{"compound": "Sn₄S₇Se", "space_group": "Pm", "system": "neutral sulfur vacancy (site 6 of 7), pure-element reservoirs, 24-atom supercell", "method": "PET-OMat-S+D3(BJ) (machine-learned potential)", "E_f [eV]": 1.85}
{"compound": "In₃AlP₄", "space_group": "P4̄3m", "system": "neutral phosphorus interstitial, pure-element reservoirs, 32-atom supercell", "method": "RPBE", "remark": "doubtful: it includes the strain energy of another functional's geometry", "E_f [eV]": 3.53}
{"compound": "Mg₃H₄O₅", "space_group": "P3̄m1", "system": "neutral hydrogen vacancy (site 2 of 2), pure-element reservoirs, 48-atom supercell", "method": "PBE+D3(BJ)", "E_f [eV]": 2.94}
{"compound": "NbHfC₂", "space_group": "R3̄m", "system": "neutral niobium vacancy, pure-element reservoirs, 28-atom supercell", "method": "MACE-MPA-0 (machine-learned potential)", "E_f [eV]": 6.02}
{"compound": "MoN", "space_group": "P63/mmc", "system": "neutral Mo vacancy (site 1 of 2), 32-atom cell, Mo-rich", "method": "SevenNet-0 (machine-learned potential)", "E_f [eV]": 0.93}
{"compound": "ZrHf", "space_group": "P6̄m2", "system": "neutral hafnium vacancy, 36-atom supercell, Zr-rich conditions", "method": "DFT-PBE", "E_f [eV]": 2.22}
{"compound": "MoTaS₂Se₂", "space_group": "P3m1", "system": "neutral antisite selenium on the molybdenum sublattice, pure-element reservoirs, 24-atom supercell", "method": "PBE+D3(BJ)", "E_f [eV]": 5.02}
{"compound": "Sb₂Se₃", "system": "neutral antisite antimony on the selenium sublattice (3-fold site) in a sheet, 35-atom supercell, Se-rich conditions", "method": "DFT-PBEsol", "E_f [eV]": 1.78}
{"compound": "Zr₂Hf₂C₃N", "space_group": "R3̄m", "system": "neutral nitrogen vacancy, pure-element reservoirs, 32-atom supercell", "method": "MACE-MPA-0 (machine-learned potential)", "E_f [eV]": 3.60}
{"compound": "TiScN₂", "space_group": "R3̄m", "system": "neutral scandium vacancy, pure-element reservoirs, 28-atom supercell", "method": "PW91", "remark": "doubtful: it includes the strain energy of another functional's geometry", "E_f [eV]": 4.23}
{"compound": "anatase-type ZrO2", "space_group": "I41/amd", "system": "neutral Zr vacancy, 30-atom cell, Zr-rich", "method": "DFT-r2SCAN", "remark": "doubtful: it includes the strain energy of another functional's geometry", "E_f [eV]": 18.63}
{"compound": "ZrCuSiP", "space_group": "P4/nmm", "system": "neutral Si-on-Cu antisite, 32-atom cell, from the pure elements", "method": "PET-OMat-S (machine-learned potential)", "E_f [eV]": 1.72}
{"compound": "InYSc₂O₆", "space_group": "R3", "system": "neutral indium interstitial, pure-element reservoirs, 40-atom supercell", "method": "DFT-r2SCAN", "remark": "doubtful: it includes the strain energy of another functional's geometry", "E_f [eV]": 6.88}
{"compound": "AlIn₂N₃", "space_group": "Cmc2₁", "system": "neutral indium interstitial, pure-element reservoirs, 24-atom supercell", "method": "DFT-PBEsol", "E_f [eV]": 7.79}
{"compound": "Ga₃Ge₂", "space_group": "R3̄m", "system": "neutral gallium vacancy (next to 6 Ga and 6 Ge), 35-atom supercell, Ga-rich conditions", "method": "DFT-PBE", "E_f [eV]": 0.09}
{"compound": "PtNiTe2", "space_group": "P-3m1", "system": "neutral Te-on-Pt antisite, 36-atom cell, from the pure elements", "method": "DFT-PBEsol", "remark": "doubtful: it includes the strain energy of another functional's geometry", "E_f [eV]": 1.98}